First-principles data

According to r2SCAN, LaRh₂H₄ in I4₁/a has a heat of formation of -0.42 eV atom⁻¹. At the r2SCAN level, RbCuF3 in Pm-3m shows a heat of formation of -2.34 eV atom⁻¹. When YSb (NaCl type, Fm-3m) is measured, the formation enthalpy is -53 kcal/mol. According to r²SCAN+rVV10, YSb in P63/mmc has a heat of formation of -1.12 eV atom⁻¹. According to r²SCAN+rVV10, HgAu₂Se₂ in C2/m has a heat of formation of -0.11 eV atom⁻¹. At the HSE06+D3 level, orthorhombic BaVS₃ shows a heat of formation of -1.69 eV atom⁻¹. At the r2SCAN level, Th₂Au₂Sn in P4/mbm shows a heat of formation of -0.74 eV atom⁻¹. According to r2SCAN, Sr2MnSbO6 in I4/mmm has a heat of formation of -2.47 eV atom⁻¹. According to r2SCAN, orthorhombic LuFeO₃ in Pnma has a heat of formation of -2.78 eV atom⁻¹. According to r2SCAN, Ba₄ScWReO₁₂ in R3m has a heat of formation of -2.95 eV atom⁻¹. According to r2SCAN, InIrS₃ in Fddd (spin polarization neglected) has a heat of formation of -0.58 eV atom⁻¹. At the r2SCAN level, Li₂Ba₂LaN₃ in P3m1 shows a heat of formation of -0.73 eV atom⁻¹. At the HSE06 level, RbLa2TaO6 in P-31m shows a heat of formation of -3.03 eV atom⁻¹. At the PBE level, CsIF6 in Fm-3m shows a heat of formation of -1.96 eV atom⁻¹. At the r²SCAN+rVV10 level, ZnCo₂F₆ in Immm shows a heat of formation of -2.33 eV atom⁻¹. According to HSE06, Cs₂CrSnCl₆ in I4/mmm has a heat of formation of -1.63 eV atom⁻¹. Experimentally, Cs2HfBr6 (Fm-3m) has a formation enthalpy of -1793 kJ/mol, or -2.065 eV/atom (298 K). At the HSEsol level, vacancy-ordered double perovskite Cs₂HfBr₆ shows a heat of formation of -1.86 eV atom⁻¹. According to r2SCAN, LuMg₂AlSe₅ in P-3m1 has a heat of formation of -1.48 eV atom⁻¹. According to r2SCAN, RuRh2B3 in P63/mmc has a heat of formation of -0.37 eV atom⁻¹. At the r²SCAN+rVV10 level, CsCuTe4 in Pnnm shows a heat of formation of -0.40 eV atom⁻¹. According to r²SCAN+rVV10, CoMnPN₃ in P2₁ has a heat of formation of -0.51 eV atom⁻¹. According to r2SCAN, CaIrGe₃ in I4mm has a heat of formation of -0.54 eV atom⁻¹. According to r²SCAN+rVV10, Sb₂TeI in R-3m has a heat of formation of -0.17 eV atom⁻¹. According to PBE, ScSiS3 in R-3 (no spin) has a heat of formation of -1.23 eV atom⁻¹. According to HSE06+D3, NOCl in Pnma has a heat of formation of 0.04 eV atom⁻¹.